{"compound": "AuIF6", "space_group": "Fm-3m", "method": "PBEsol", "ΔHf [eV atom⁻¹]": -1.25}
{"compound": "Mo3Co2NiSi3", "space_group": "P3m1", "method": "PBEsol", "ΔHf [eV atom⁻¹]": -0.04}
{"compound": "NbPtSSe3", "space_group": "P3m1", "method": "rVV10", "ΔHf [eV atom⁻¹]": -0.61}
{"compound": "V2Ru3", "space_group": "I4/mmm", "method": "MACE-MPA-0 (machine-learned potential)", "ΔHf [eV atom⁻¹]": -0.17}
{"compound": "YTiTaO6 (yttrium titanium tantalate)", "space_group": "P-31c", "method": "SOGGA11", "ΔHf [eV atom⁻¹]": -2.87}
{"compound": "TlAgMnSnI6", "space_group": "R3", "method": "r2SCAN", "ΔHf [eV atom⁻¹]": -0.70}
{"compound": "MgCdO2", "space_group": "P4/mmm", "method": "PBEsol", "ΔHf [eV atom⁻¹]": -1.81}
{"compound": "AuCu2Al", "space_group": "P4/mmm", "method": "r2SCAN", "ΔHf [eV atom⁻¹]": -0.23}
{"compound": "Mo2Se", "space_group": "P-3m1", "method": "rev-vdW-DF2", "ΔHf [eV atom⁻¹]": 0.19}
{"compound": "Li2HAsS4", "space_group": "P1", "method": "MACE-MPA-0 (machine-learned potential)", "ΔHf [eV atom⁻¹]": -0.54}
{"compound": "RbCuCaS2", "space_group": "Cmme", "method": "PET-OMAD-S (machine-learned potential)", "ΔHf [eV atom⁻¹]": -1.18}
{"compound": "Ga2TaSbO8", "space_group": "Cmmm", "method": "BLYP", "remark": "doubtful: it includes the strain energy of another functional's geometry", "ΔHf [eV atom⁻¹]": -1.84}
{"compound": "WAu4", "space_group": "I4/mmm", "method": "r2SCAN+D3(BJ)+SOC", "ΔHf [eV atom⁻¹]": 0.19}
{"compound": "KHf2PbO6", "space_group": "C2/c", "method": "HSE06", "remark": "doubtful: it includes the strain energy of another functional's geometry", "ΔHf [eV atom⁻¹]": -2.57}
{"compound": "SrSnHf2O6", "space_group": "R3", "method": "MACE-MPA-0 (machine-learned potential)", "ΔHf [eV atom⁻¹]": -3.07}
{"compound": "Mg5Ir6Al", "space_group": "Immm", "method": "r2SCAN+SOC", "ΔHf [eV atom⁻¹]": -0.43}